DFT results

With GGA-PBEsol, we obtain for TiCo2Al2 (R3m) (remark: without LO-TO splitting) a top optical phonon of 353 cm⁻¹. With GGA-PBEsol, we obtain for GaRhRuZr (110) (F-43m, #216) (slab thickness = 8.8 Å) a work function of 4.2 eV. Calculations on Sn2NbTaS4Se4 (P-1, #2) with HSE06+D3(BJ) yield a density of states within about 0.4 eV of the Fermi level of 0.275 states/eV per atom. Calculations on the (10-10) surface of MgAu2AgAl2 (P-3m1) (7.8 Å film) with r²SCAN (remark: doubtful) yield a work function of 4.5 eV. Calculations on MgBa3Ge2 (100) (Ibam, #72) (slab thickness = 11.5 Å) with BEEF-vdW (remark: doubtful: it includes the strain energy of another functional's geometry) yield a surface energy of 0.6 J/m². With GGA-PBEsol, we obtain for Ni3MnFe (Imm2, #44) a density of states within about 0.4 eV of the Fermi level of 1.260 states/eV per atom, a spin polarisation near the Fermi level of 1.34 % and a largest spin moment on one atom of 2.632 μB. Calculations on the point defect Sb_S (site 2 of 2) in TaHf2S4Se2 (P-3m1, #164) (1 out of 16) with r²SCAN yield a density of states within about 0.4 eV of the Fermi level of 0.273 states/eV per atom. Calculations on a 2D sheet of PdTeO3 (P2_1/m, #11) (1L) with rVV10 yield an ionization potential of 4.7 eV. Calculations on Ir (10-11) (R-3m, #166) (slab thickness = 11.7 Å) with MEAM (force field) yield a surface energy of 2.9 J/m². With r2SCAN+SOC, we obtain for the point defect In_Sn in SnGe11 (R3, #146) (1 out of 4) (remark: doubtful: it includes the strain energy of another functional's geometry) a substitution energy of 0.3 eV. With PET-OMAD-S (machine-learned potential), we obtain for PtLa2Se (10-10) (R-3m, #166) (slab thickness = 12.0 Å) a surface energy of 1.0 J/m². Calculations on the point defect Zn_Ge (site 1 of 2) in Ni2Ge (P-62m, #189) (1 out of 9) with PET-OMat-S (machine-learned potential) yield a substitution energy of 0.8 eV. With r²SCAN, we obtain for the neutral point defect V_P in Ni5MnP (P4/mmm, #123) (28-atom simulation cell) a density of states within about 0.4 eV of the Fermi level of 0.740 states/eV per atom, a spin polarisation near the Fermi level of -26.69 %, a net spin moment of the cell of 21.61 μB and a largest spin moment on one atom of 3.767 μB. With GGA-PBEsol, we obtain for GaAg2Sr2 (C2/c, #15) a density of states within about 0.2 eV of the Fermi level of 0.611 states/eV per atom. Calculations on MoTaNbAlC3 (Pm) with LDA yield a density of states within about 0.4 eV of the Fermi level of 0.371 states/eV per atom. Calculations on OsGa2 (Fddd) with HISS+SOC yield a calculated widest gap near the Fermi level of 1.482 eV and a calculated gap between filled and empty levels of 1.482 eV. With HSE, we obtain for the point defect Sc_Zr in InZr3Hf3 (P6_3/m, #176) (1 out of 12) a density of states within about 0.4 eV of the Fermi level of 0.699 states/eV per atom. With optB88-vdW, we obtain for Ag substituting for Pd (site 1 of 3) in La2Pd4Ge3Si (P-4m2) (1 in 16) a density of states within about 0.4 eV of the Fermi level of 0.501 states/eV per atom. With HSE, we obtain for the point defect Tl_K in AlKRbF5 (Pmmm, #47) (1 out of 4) a calculated widest gap near the Fermi level of 6.710 eV and a calculated gap between filled and empty levels of 6.710 eV. With GGA-PBEsol, we obtain for CuBaSi (11-20) (P-6m2, #187) (slab thickness = 12.3 Å) a calculated band gap of 0.0 eV. With GGA-PBEsol, we obtain for NiLa2S (001) (Cmcm, #63) (slab thickness = 6.2 Å) (remark: doubtful) a density of states within about 0.2 eV of the Fermi level of 0.616 states/eV per atom. Calculations on the neutral point defect Sb_Ru in skutterudite Ru4NdSb12 (34 atoms per supercell, pure elements as reference) with SevenNet-0 (machine-learned potential) yield a defect formation energy of 2.0 eV. With GGA-PBEsol, we obtain for a (010) film of Ba2YS3 (about 13 Å thick (on the ordered crystal's own axes)) a lattice constant a of 7.290 Å, a lattice constant b of 7.437 Å, a mean distance to the nearest neighbour of 2.799 Å and a height between the outermost atoms of 10.80 Å. Calculations on AlAuNb (100) (I4mm, #107) (slab thickness = 8.9 Å) with LDA yield a density of states within about 0.2 eV of the Fermi level of 0.590 states/eV per atom. Calculations on the neutral point defect Li_i in SrNaAs (F-43m, #216) (24-atom simulation cell) with AM05 (remark: doubtful) yield a net spin moment of the cell of 0.333 μB and a largest spin moment on one atom of 0.021 μB. Calculations on the neutral point defect F_i in Ni2MgO4 (C2/m, #12) (28 atoms per supercell, pure elements as reference) with HSE (remark: doubtful: it includes the strain energy of another functional's geometry) yield a defect formation energy of -0.5 eV. Calculations on RaAs2O6 (10-11) (P-31m, #162) (slab thickness = 10.4 Å) with HISS+SOC yield an electron affinity of 2.7 eV. With r²SCAN, we obtain for the point defect Cd_Zn in ZnZr5Sb3 (P6_3/mcm, #193) (1 out of 4) a lattice constant a of 8.661 Å, a lattice constant c of 5.872 Å, a mean distance from the doped site to its 8 nearest neighbours of 2.869 Å and a change in volume per atom of 0.910 %. Calculations on the neutral point defect C_i in NbTaC2 (P-6m2, #187) (32-atom simulation cell) with r²SCAN yield a density of states within about 0.4 eV of the Fermi level of 0.335 states/eV per atom. Calculations on the (311) surface of Ag (Fm-3m) (15.9 Å film) with r²SCAN yield a mean distance to the nearest neighbour of 2.861 Å, a distance between the film's outermost nuclei of 14.65 Å and a shortest distance between two atoms of 2.827 Å. With GGA-PBEsol, we obtain for Ru3B (110) (Cmcm, #63) (slab thickness = 5.3 Å) a work function of 4.5 eV. Calculations on the point defect Ta_Zr in Bi2FeZr3Hf3 (P-62m, #189) (doped with 11.1% tantalum) with GGA-PBEsol yield a density of states within about 0.4 eV of the Fermi level of 0.816 states/eV per atom.